bare W(110), reaction HfCl4 → HfCl3* + Cl* at a full inhibitor layer of acetylacetone (enol) (bound by Hacac → C5H7O2* + ½ H2; 2.7 per nm²), 1.48 nm² cell / optB88-vdW//r2SCAN+rVV10 (remark: not checked against measurements; from a constrained structure, not a true saddle; the top may be a constrained point on the way into the layer) / transition-state energy (relative to the separated reactants): 0.21 eV / shift of the transition-state energy by the inhibitor (inhibited less uninhibited surface, each at its best site): 2.66 eV
NO adsorbed on Si(100)-(2×1), with one H on each dimer atom, coverage 0.85 per nm², intact / HSE06-D3//r2SCAN+rVV10 (remark: not checked against measurements; at best metastable, as a reacted form is lower in r2SCAN+rVV10) / adsorption energy (negative if bound): -0.14 eV
halite-type Al0.67Sc0.33N with gadolinium replacing 16.7% of the host cations, zero pressure, one Al24Sc16Gd8N48 SQS / r2SCAN+rVV10 / effective coordination number of Al: 5.1 / mean bond length of Al: 2.067 Å / effective coordination number of Sc: 5.7 / mean bond length of Sc: 2.209 Å / effective coordination number of Gd: 5.7 / mean bond length of Gd: 2.339 Å
gaseous IrCp(thf), name: (cyclopentadienyl)(tetrahydrofuran)iridium / ωB97M-V without VV10//ωB97X-D3(BJ) (remark: a ground state's spin is unsure) / dipole moment: 5.26 D
N-vacancy defect near the interface between Si3N4 and Si(111), a-Si3N4 side, 2.2 Å from interface 2, site with 3 Si nearest neighbors / r2SCAN (remark: one site in one model; the same calculation in HSE06 missed its lab check) / transition level above valence band of Si (+1/-1): 0.01 eV
amorphous In-Zn-O with In:Zn = 2:1, In atom (bonded to 5 O; 3.92 Å from the defect) at interstitial H (charge -1; as H on metal; nearest metals In at 1.9 Å, In at 2.1 Å, In at 3.6 Å, In at 3.7 Å and In at 3.8 Å) / LAK on r2SCAN geometries (remark: such values missed their lab check, which had only other elements; a learned potential made the glass; usually not the lowest form at this charge; the sign means little, as η is near 1) / quadrupole coupling C_Q of ¹¹⁵In: 270 MHz
the reaction Al(N(CH3)2)2Cl* → Al(N(CH3)2)2* + Cl* on Al/Co-terminated CoAl(110) / harmonic transition-state theory on r2SCAN+rVV10//rev-vdW-DF2 (remark: the same calculation in rev-vdW-DF2 missed its lab check on barriers; the barrier may be far too high, as the path may not begin at the reactant's lowest pose; the slab's lower magnetic state isn't used) / log10 of the forward rate constant in s⁻¹ (200 °C): 11.7 / log10 of the forward rate constant in s⁻¹ (300 °C): 12.1 / log10 of the forward rate constant in s⁻¹ (400 °C): 12.4 / log10 of the backward rate constant in s⁻¹ (300 °C, per site at unit coverages): 10.5 / log10 of the reaction probability per collision from the gas (300 °C): 0.0
reaction Ru(cymene)(chd)* → Ru(cyclo[C(CH(CH3)2)CHCHC(CH2)CHCH])(chd)* + H* on Ru(0001) precovered with 3.8 NH per nm², 1.59 nm² cell, chd: 1,3-cyclohexadiene, cymene: p-cymene / harmonic transition-state theory on r2SCAN+rVV10//rev-vdW-DF2 (remark: the same calculation in rev-vdW-DF2 missed its lab check on clean surfaces' barriers; any barrier to entering the layer is left out; may be too fast, as any rise to the separated fragments isn't counted) / log10 of the reaction probability per collision from the gas (300 °C, if the layer doesn't block it): 0.0
hexagonal AlCTi2 in No. 194, V_C–B complex, B at a site neighboring 6 Ti / r2SCAN (remark: not checked against measurements) / binding energy of interstitial B to the vacancy (positive if they attract, without zero-point energy): 2.05 eV / binding energy of interstitial B to the vacancy (positive if they attract, with zero-point energy): 2.00 eV
gaseous ReCl2, name: rhenium dichloride / ωB97M-V//ωB97X-D3(BJ) / Re 5d share of the orbital emptied by vertical ionization: 52 % / Cl 3p share of the orbital emptied by vertical ionization: 47 % / root-mean-square radius of the orbital emptied by vertical ionization: 1.9 Å
gas-phase reaction Ir(acac)(C4H6) → Ir(C4H6) + acac, C4H6: butadiene, acac: acetylacetonato / PBE0-D3(BJ) (remark: not checked against measurements) / bond dissociation enthalpy at 298 K: 493.3 kJ/mol / reaction entropy at 298 K and 1 bar: 223 J/(mol K)
O3 on (2×1) Si0.5Ge0.5(100) with the dimer dangling bonds saturated by chlorine, one Cl per dimer atom, adsorbed without dissociation, 0.82/nm² / r2SCAN+rVV10 (remark: one random arrangement of the alloy; at best metastable, as a reacted form is lower in r2SCAN+rVV10; a bond of the surface opens) / net Bader charge on the adsorbate: -1.62 e / vacuum level shift on adsorption: 0.32 eV
single Sc atom on freestanding 1H-WSe2 monolayer with one Se vacancy in the top Se layer, adsorption from the upper side, 80 sheet atoms per supercell / HSE06+rVV10 on r2SCAN+rVV10 geometries / highest filled level relative to the vacuum (on the atom's side): -4.89 eV / lowest empty level relative to the vacuum (on the atom's side): -3.83 eV
*AlBrCl → *AlBr + *Cl on Al3Ti(110) (Al-terminated) / harmonic transition-state theory on r2SCAN+rVV10//rev-vdW-DF2 (remark: the same calculation in rev-vdW-DF2 missed its lab check on barriers) / log10 of the forward rate constant in s⁻¹ (200 °C): 8.1 / log10 of the forward rate constant in s⁻¹ (300 °C): 8.9 / log10 of the forward rate constant in s⁻¹ (400 °C): 9.5 / log10 of the backward rate constant in s⁻¹ (300 °C, per site at unit coverages): 12.0
Ga⁻ formation via the gas-phase ion-pair process Ga(PH3) + e → Ga⁻ + PH3⁺ + e / ωB97M-V//ωB97X-D3(BJ) (remark: not checked against measurements; an atom's spin-orbit lowering may be too small) / thermochemical threshold energy at 0 K: 9.81 eV
gas-phase ion-pair formation e⁻ + HBr → Br⁻ + H⁺ + e⁻ / ωB97M-V//ωB97X-D3(BJ) (remark: not checked against measurements) / thermochemical threshold energy at 0 K: 13.84 eV
amorphous HfO2 with 6.7×10¹⁴ OH/cm², 1-hexyne adsorbed, A = 1.19 nm², P = 10 Pa / transition-state theory on rev-vdW-DF2//r2SCAN+rVV10 (remark: not checked against measurements; one patch of a glass that a learned potential made) / log10 of the equilibrium fractional coverage by the intact molecule, ignoring reactions (250 °C): -5.4
a-InGaZnO4 obtained at a quenching rate of 270 K ps⁻¹, O vacancy holding one H (charge 0; as H on metal; the missing O was bonded to 1 In, 1 Ga and 1 Zn; nearest metals Zn at 1.4 Å, Ga at 2.0 Å, In at 3.0 Å, In at 3.2 Å and Ga at 3.3 Å) / HSE06 (remark: not checked against measurements; a learned potential made the glass; it may ionize in a larger cell) / energy relative to the mean of the two neighbouring charge states (positive if this form is never stable): 1.76 eV
c-boron monophosphide, phosphorus-site tin (SnP), charge state -1 / HSE06 / on-site force constant of Sn (in any direction): 21.4 eV/Å²
antiparallel bilayer of boron phosphide on WS2 sliding from AbA Ba to AbA Cb stacking, stacking listed bottom to top, anions in uppercase, layers strained to a common in-plane lattice constant / rev-vdW-DF2 (remark: not checked against measurements; sensitive to the choice of valence shells) / interlayer binding energy (in AbA Cb stacking): 22.44 meV/Å² / sliding barrier (out of AbA Cb stacking): 28.16 meV per unit cell / sliding barrier per area (out of AbA Cb stacking): 3.195 meV/Å² / sliding barrier (out of AbA Ba stacking): 0.30 meV per unit cell / peak interlayer shear stress (out of AbA Cb stacking): 591 MPa
gaseous CMe2, name: dimethylcarbon / B2GP-PLYP-D3(BJ)//ωB97X-D3(BJ) (remark: not checked against measurements; a ground state's spin is unsure) / vertical ionization energy: 8.21 eV / adiabatic ionization energy: 7.43 eV
low-k organosilicate glass (SiCOH) with a 2:3 CH3:Si ratio (Si27C18O45H54 supercell), reaction Si-O + CH3OH → Si-OCH3 + H-O of one molecule with one Si-O bond, one typical bond, r = 1.62 Å, θ(Si–O–Si) = 145°, nearest neighbors of attacked Si: 4 O, of leaving O: 2 Si / PBE0-D3(BJ) on r2SCAN+rVV10 geometries (remark: the same calculation in r2SCAN+rVV10 missed its lab check on reaction energies; the glass is a bond-switching model) / reaction energy (from the free gas and the empty glass, negative if favourable): 0.11 eV
gas-phase electron–TaHF collision process yielding the TaF⁺ fragment ion, a neutral H atom and 2 free electrons / B2GP-PLYP-D3(BJ)//ωB97X-D3(BJ) (remark: not checked against measurements; a ground state's spin is unsure) / thermochemical threshold energy at 0 K: 10.32 eV
cubic zinc telluride in No. 216, zinc-site tantalum (TaZn), at the chemical-potential limit giving the lowest formation energy, Δμ(Ta) = -0.09 eV, Δμ(Zn) = -0.43 eV (elemental references) / r2SCAN+rVV10 with HSE06 band edges (remark: the defect may not keep this charge in a larger cell; not checked against measurements) / formation energy with Fermi level at valence band top (charge +3): 1.26 eV
non-crystalline In–Ga–Zn oxide with [In]:[Ga]:[Zn] = 5:1:3, O atom (bonded to 2 In and 2 Zn at 1.94 to 2.37 Å), non-defective cell, melt-quench realization 4 / r2SCAN with semicore states (remark: such values missed their lab check; a learned potential made the glass) / quadrupole coupling C_Q of ¹⁷O: 2.37 MHz
SiC in P63mc, recoiling C atom, 4H polytype, on one of the polytype's inequivalent sites, bonded to 4 Si, 192-atom cell at 0 K, kicked about 3° off [11-20], 36° from pointing at a bonded neighbour, on a line that passes 0.2 Å from the C atom 3.1 Å ahead, one trajectory after a recoil of 20.6 eV / HSE06 on r2SCAN geometries (remark: not checked against measurements) / energy stored in the relaxed damage: 10.42 eV
initially bare monoclinic ZrO2(-111), after adsorbing 5.3 HCl per nm², reaction HCl(g) → HCl(surface, split or whole), 1.33 nm² cell / r2SCAN+rVV10 (remark: not checked against measurements; a rebuilt layer, which a real surface needn't reach) / mean reaction energy (from zero up to this coverage): -1.71 eV / mean reaction energy (from 3.0 per nm² up to this coverage): -1.39 eV
clean (100) surface of TiN, surface Ti atom (bonded to 5 N, and to F of the adsorbate; 0.1 Å below the adsorbate-free surface's top heavy atom; one of 2 alike) beside intact adsorbed hexafluorobutadiene, adsorbed at a surface density of 0.86 × 10¹⁴ per cm² / PBEsol ΔSCF on r2SCAN+rVV10 geometries (remark: its lab check passed, but had no case like this; partly dissociated, with a bond stretched by over 18%; its calibration, in a metal, may not carry over; at best metastable, as a reacted form is lower) / core-level Ti 2p3/2 binding energy (from the Fermi level, calibrated to one measured line): 455.01 eV
two-atom system of uncharged Sb and Hg in free space, lowest-energy spin-unrestricted solution found / scalar-relativistic ωB97M-V (remark: unlike r2SCAN's) / net number of unpaired spins (2.4 Å apart): 1
lone Zn atom on a free-standing 1H-MoS2 sheet, one layer thick, with Nb substituting for one Mo / RPBE on r2SCAN+rVV10 geometries (remark: not checked against measurements) / barrier to pass through the sheet from where it lands: 5.54 eV
clean (110) surface of RuAl, C atom (bonded to O and Co; one of 3 alike) of intact adsorbed dicobalt hexacarbonyl tert-butylacetylene, adsorbed at a surface density of 1.00 × 10¹⁴ per cm² / r2SCAN+rVV10 (remark: at best metastable, as a reacted form is lower) / bond length C-O: 1.14 Å / bond length C-Co: 1.78 Å / height above the adsorbate-free surface's top heavy atom: 3.4 Å
the gas-phase reaction TiEt4 + HF → TiEt3F + C2H6 / ωB97M-V / magnitude of the transition state's imaginary frequency: 122 cm-1 / F-H distance in the transition state (breaking bond): 0.999 Å / Ti-C distance in the transition state (breaking bond): 2.203 Å / C-H distance in the transition state (forming bond): 1.668 Å / Ti-F distance in the transition state (forming bond): 2.328 Å